Task: estimate the ωB97M(2)//PBE0-D3(BJ) result for the gas-phase reaction As(OiPr)3 + NH3 → As(NH2)(OiPr)2 + iPrOH (remark: not checked against measurements; the barrier from the reactants' complex may be much higher).
Answer: activation enthalpy at 298 K (one step, from separated reactants) 107.2 kJ/mol